Simulation summary

According to HSE06, ZnAl₂SiN₄ (Pmn2₁, orthorhombic) has an energy of formation of -1.2 eV per atom.
According to r²SCAN+rVV10, ScAlBr₆ (R3, rhombohedral) has an energy of formation of -1.6 eV per atom.
At the r2SCAN level, GdZr2Ni2RuSb3 (P3m1) shows an energy of formation of -0.9 eV per atom.
At the r²SCANh level, Hg₂Ta₂O₇ (Fd3̄m, cubic) shows an energy of formation of -2.2 eV per atom.